Calculated properties

| formula | space group | system | functional | result |
|---|---|---|---|---|
| orthorhombic magnesium tin oxide MgSn2O5 | Cmcm, No. 63 | +2% [010] uniaxial strain, lateral dimensions fixed | PBEsol | calculated Eg (direct) 1.931 eV |
| HgTiCO | P3m1 | - | optB88-vdW | volume per atom 15.4 Å³ per atom |
| rhombohedral zirconium titanium niobium nitride Zr4Ti2NbN7 | R-3m, No. 166 | +1% isotropic strain within the (0001) plane | MACE-MPA-0 (machine-learned potential) | E_strain 2.692 meV atom⁻¹; average in-plane stress (σxx + σyy)/2 (tensile > 0) 3.809 GPa |
| BO2N | - | isolated sheet, uniaxial strain of +1% in the sheet plane, transverse to the shortest primitive vector | PBE0@PBE | calculated Eg (direct) 3.236 eV |